DFT results

Os adatom on Mo(110) by r²SCAN+rVV10 -> nearest-neighbor Mo distance at the saddle point of the minimum-barrier hop 2.32 Å, height h at the TS of the most favorable hop, above the top atom of the clean surface 1.79 Å, q_Bader at the saddle point of the easiest hop -0.74 e, Hirshfeld spin moment (absolute value) of the diffusing adatom at the top of the lowest hopping barrier 0.00 Bohr magnetons
clean InAs(111)B-2×2, reaction AsH3(g) → AsH2* + H* (dissociative adsorption) at two atoms of one trimer (bare As and bare As), 1.92 nm² cell by RPBE//r²SCAN+rVV10 (remark: not checked against measurements; other bonds change too) -> energy change on going from the separated reactants to the product 1.35 eV
CaNiIn4 (Cmcm) by r2SCAN (remark: not checked against measurements) -> ballistic conductance per unit area across the (111) plane 0.520 ×10¹⁵ S/m², mean ballistic G/A, averaged over all planes 0.467 ×10¹⁵ S/m²
rutile titania (P4_2/mnm), Ir on the Ti site (Ir_Ti), total spin moment of 3 μB in the +2 charge state and 2 μB in the +1 charge state by r2SCAN (remark: depends on the cell's size; such barriers missed their lab check, and real ones can be far lower) -> Marcus-theory energy barrier to electron capture, initial charge +2 0.31 eV